monoclinic RuBiAs (space group P2₁/c, no. 14) by SevenNet-0 (machine-learned potential) → lowest optical phonon at the zone centre (negative if imaginary) 35.64 cm⁻¹
monoclinic VMo₄ (space group C2/m, no. 12) by MACE-MPA-0 (machine-learned potential) → lowest optical phonon at the zone centre (negative if imaginary) 153.2 cm⁻¹
CsCaMnCl6 (space group C2) by PET-OMat-S (machine-learned potential) → lowest optical phonon at the zone centre (negative if imaginary) 34.53 cm⁻¹
monoclinic Pd₄CuIn (space group C2/m, no. 12) by PET-MAD-S 1.6 (machine-learned potential) → lowest optical phonon at the zone centre (negative if imaginary) 90.75 cm⁻¹
In2Ga3PAs4 (space group Imm2) by DFT (PBEsol) → lowest optical phonon at the zone centre (negative if imaginary) 49.00 cm⁻¹
orthorhombic Al₃As₂Sb (space group Pmn2₁, no. 31) by DFT (PBEsol) → lowest optical phonon at the zone centre (negative if imaginary) 52.43 cm⁻¹
orthorhombic Cr₅MnRh₆ (space group Cmmm, no. 65) by DFT (PBEsol) (remark: not the ground state; doubtful) → lowest optical phonon at the zone centre (negative if imaginary) 96.00 cm⁻¹
tetragonal CaPt₂Ga₂ (space group I4/mmm, no. 139) by DFT (PBEsol) → lowest optical phonon at the zone centre (negative if imaginary) 88.66 cm⁻¹
rhombohedral CoNiCu₂ (space group R3m, no. 160) by EAM (force field) → lowest optical phonon at the zone centre (negative if imaginary) 85.46 cm⁻¹
orthorhombic Au₄InSn₂ (space group Pbam, no. 55) by DFT (PBEsol) → lowest optical phonon at the zone centre (negative if imaginary) 25.50 cm⁻¹
orthorhombic Ni₅In (space group Cmmm, no. 65) by DFT (PBEsol) → lowest optical phonon at the zone centre (negative if imaginary) 130.6 cm⁻¹
monoclinic Nb₈V₂Mo (space group C2/m, no. 12) by DFT (PBEsol) → lowest optical phonon at the zone centre (negative if imaginary) 95.45 cm⁻¹